Calculated properties

Calculations on Y3C (space group Immm) with HISS yield a volume of 25.9 A^3/atom.

Calculations on Ag2In2SeSTe2 (space group P1) with r2SCAN yield a m_e* of 0.08 m₀.

With HSE06, we obtain for Rb2Ba2BiSb (space group P-4m2) a theoretical minimum direct band gap of 1.316 eV.

With HSE06, we obtain for NaZr2PTe2 (space group R-3m) an E_f of -1.32 eV per atom.

With HSE06, we obtain for V4FeW3 (space group Im-3m) ([110]–[001] shear strain: +1.8%) a N(E) within ~0.2 eV of E_F of 0.375 states/eV per atom, a strain energy of 0.747 meV atom⁻¹ and a shearing stress (τ) of 1.329 GPa.

With LDA, we obtain for AgNi2VS4 (space group P-42m) (+1.2% strain applied along the [110] axis) a N(E) within ~0.2 eV of E_F of 0.789 states/eV per atom, a spin polarisation near the Fermi level of -51.80 % and a largest on-site spin moment of 0.535 μ_B.

Calculations on TaRu7 (space group P-6m2) with optB86b-vdW yield a N(E) within ~0.2 eV of E_F of 0.882 states/eV per atom.

Calculations on CaCu2C2 (space group Fddd) (fixed CaRu2C2 cell) with r2SCAN yield a resistivity ρ at 300 K of 61.6 uOhm cm.